r2SCAN+rVV10 gives AcNb6Cl18 in R-3 an atomic volume of 26.2 Å³ per atom.
r2SCAN shifted to the HSE06 gap gives Ca₃Pb(CO₃)₄ in R32 a refractive index at 589 nm (E ⊥ c) of 1.78 and a refractive index along the c axis at 589 nm of 1.60.
r2SCAN+rVV10 gives Rb₂KScBr₆ in P2₁/c a Bader partial charge averaged over Rb sites of 0.86 e, a Bader partial charge averaged over K sites of 0.83 e, a Bader partial charge averaged over Sc sites of 1.94 e and a Bader partial charge averaged over Br sites of -0.75 e.
r²SCAN predicts that Sc₆SnSb₂Se₃ in C2/m has a main component V_zz of the EFG tensor at Sn of -3.58 ×10²¹ V/m², a η_Q(Sn) of 0.22, a main component V_zz of the EFG tensor at Sb of -0.54 ×10²¹ V/m², a η_Q(Sb) of 0.66, a magnitude of C_Q(Sb) of 7.14 MHz and a highest pure quadrupole resonance frequency of antimony of 2.00 MHz.
r2SCAN+U predicts that Ra2Cu2Cm2Ti2O11 in P4/mmm has an enthalpy of formation of -2.85 eV atom⁻¹.
HSE gives PaOI in R3̄m a calculated band-gap energy of 0.74 eV.
r2SCAN+U shifted to the HSE06 gap predicts that RbCrV₂O₇ in P2/c has a long-wavelength refractive index of 2.13, an ε_∞ of 4.55, an optical constant n at 589 nm of 2.21, an optical anisotropy Δn in the long-wavelength limit of 0.182, a Δn at 589 nm of 0.212 and an Abbe value of 18.
r2SCAN+rVV10 shifted to the HSE06 gap gives (H5O2)2(SO4) in P-421c a long-wavelength refractive index of 1.47, an ε_∞ of 2.16, an optical constant n at 589 nm of 1.48, an optical anisotropy Δn in the long-wavelength limit of 0.046, a Δn at 589 nm of 0.047 and an Abbe value of 90.
r2SCAN+U gives CoAs2O4 in P42/m a spacing between the uppermost valence band and the next one of like spin of 0.00 eV.
r²SCAN predicts that Sr2Cu3AuGa4 in P-4m2 has a nearest-neighbour Cu–Ga distance of 2.52 Å, a nearest-neighbour Au–Ga distance of 2.56 Å and a nearest-neighbour Sr–Ga distance of 3.30 Å.
r2SCAN+U gives Na₄NiTeO₆ in P1̄ a m(Ni) of 1.70 μB.
r²SCAN gives Ag2MnCr2S6 in C2/m a nearest-neighbour Ag–S distance of 2.36 Å, a nearest-neighbour Mn–S distance of 2.36 Å and a nearest-neighbour Cr–S distance of 2.38 Å.
r2SCAN+U+rVV10 shifted to the HSE06 gap predicts that Cs₃CrBr₆ in P2₁/c has a long-wavelength refractive index of 1.78, an ε_∞ of 3.17, an optical constant n at 589 nm of 1.83, an optical anisotropy Δn in the long-wavelength limit of 0.010, a Δn at 589 nm of 0.012 and an Abbe value of 18.
r²SCAN predicts that the 193Ir Mössbauer parameters of Mg₂Ir₅CuB₂ in P4/mbm has a mean isomer shift δ with respect to metallic iridium of -0.32 mm/s.
r²SCAN gives Li2MgRhO4 in P2/m an enthalpy of formation of -1.91 eV atom⁻¹.
r²SCAN gives Hf₂Fe₂Al in Cmmm a bare conduction-electron plasma energy E_p of 4.15 eV, a minimum unscreened plasma energy over polarizations of 2.75 eV, a lowest-energy plasmon of 16.29 eV, a solar absorptance at zero transmittance of 42 %, a luminous transmittance of a 10 nm thick film of 17 % and a hyperbolic bandwidth of 0.00 eV.
r2SCAN+U+rVV10 predicts that Mn3VBr8 in R-3m has a magnetic moment per atom of 0.00 μB per atom.
r²SCAN gives BaCuIO₆ in P312 a spacing between the uppermost valence band and the next one of like spin of 0.00 eV.
r²SCAN gives Zr₃PdPtAuZn₃ in P6̄ a main component V_zz of the EFG tensor at Zr of 3.33 ×10²¹ V/m², a η_Q(Zr) of 0.66, a magnitude of C_Q(Zr) of 14.2 MHz, a highest pure quadrupole resonance frequency of zirconium of 3.97 MHz, a main component V_zz of the EFG tensor at Pd of 14.1 ×10²¹ V/m² and a η_Q(Pd) of 0.00.
HSE predicts that PbMnTeO₆ in P312 has a calculated band-gap energy of 2.57 eV.
r²SCAN predicts that Gd3In5O12 in Ia-3d has a mean Bader atomic volume of gadolinium of 14.5 Å3, a mean Bader atomic volume of indium of 13.6 Å3 and a mean Bader atomic volume of oxygen of 14.1 Å3.
r²SCAN gives ScCmO₃ in Pnma an atomic volume of 12.8 Å³ per atom.
r2SCAN+SOC predicts that C₅H₈N₂O₂ in Pnma has a valence-band spin splitting of 0.00 meV, a valence-band spin-splitting constant of 0.00 eV Å, a spin splitting Δ_CB of 0.00 meV and a linear spin-splitting coefficient of the conduction band of 0.00 eV Å.
r²SCAN predicts that ZrMn₆Sn₆ in P6/mmm has a magnitude of C_Q(Mn) of 26.7 MHz and a highest pure quadrupole resonance frequency of manganese of 7.86 MHz.
r²SCAN gives FeCo3B4 in Pm a C46 of 3.2 GPa.
r2SCAN+rVV10 predicts that Sr₆Sb₂N in P2₁/c has an enthalpy of formation of -0.91 eV atom⁻¹.
HSE gives BaFe₂CmO₅ in P4/mmm a calculated band-gap energy of 1.49 eV.
r²SCAN gives YNiRu₂C in P4/mmm a bare conduction-electron plasma energy E_p of 3.46 eV, a minimum unscreened plasma energy over polarizations of 2.41 eV, a lowest-energy plasmon of 12.94 eV, a solar absorptance at zero transmittance of 48 %, a luminous transmittance of a 10 nm thick film of 23 % and a hyperbolic bandwidth of 0.00 eV.
r²SCAN predicts that RuOF₃ in P2₁2₁2₁ has a shear modulus of 37.4 GPa, a tensile modulus of 84.6 GPa, a Poisson's ratio of 0.13, a crystal density of 4.80 g cm⁻³, a bulk modulus −V(∂P/∂V) of 32.5 GPa and a universal anisotropy index A^U of 1.1.
r²SCAN predicts that Ta₂Nb₉ in C2/m has a volume-normalized absorption cross section of a small nanosphere in water (400–700 nm) of 14 μm²/μm³ and a volume-normalized absorption cross section of a small nanosphere in water (700–1350 nm) of 4.5 μm²/μm³.
r²SCAN gives CaBi₃O₇ in Pnma a density of states at the Fermi level of 0.26 per eV per atom.
r²SCAN predicts that L12-ordered CoNi₃ has a reflectance at a wavelength of 450 nm of 69 %, a reflectance at a wavelength of 550 nm of 68 %, a reflectance at a wavelength of 633 nm of 70 % and a reflectance at a wavelength of 650 nm of 70 %.